DFT results

Formula & System & Method & Remark & C_Q(¹¹⁵In) [MHz] & EFG asymmetry parameter η \\
\hline
amorphous InGaZnO$_4$ & In atom (bonded to 5 O; to 6 O without the defect; 2.37 Å from the defect) at an O vacancy holding one H (charge +1; as H on metal; the missing O was bonded to 2 In, 1 Ga and 1 Zn; nearest metals Ga at 2.0 Å, In at 2.3 Å, Zn at 2.3 Å, In at 2.4 Å and Zn at 3.3 Å) & DFT-r2SCAN & such values missed their lab check, which had only other elements; a learned potential made the glass; the sign means little, as η is near 1 & 208 & 0.93 \\